We ran r²SCAN+rVV10 on the etch step (*O)2SiF2 + CF2(g) → (*O)SiF2-CF2-*O (CF2 inserting into the Si-O back bond; once the site has reacted with 1 HF) on silanol-terminated alpha-cristobalite SiO₂ (101) surface, 4.9 OH nm⁻², all single silanols (1.63 nm² slab cell) (remark: this method missed its lab check on barriers) and found that its intrinsic barrier from the adsorbed state is 0.58 eV, its TS energy relative to separated reactants is 0.16 eV and its Ea,rev is 1.20 eV.
When the reaction SiH2(g) + Cl* → SiH2Cl* (insertion in a surface bond) at a surface Si atom that is rebonded to a step on chlorine-terminated Si(001)-2×1 surface with SB steps in the rebonded configuration (in-plane supercell area 4.73 nm²) is calculated with HSE06-D3(BJ)//r²SCAN+rVV10 with a ωB97M-V cluster correction (remark: not checked against measurements; a higher saddle may lie on the way), the forward reaction barrier from the adsorbed state is 1.13 eV.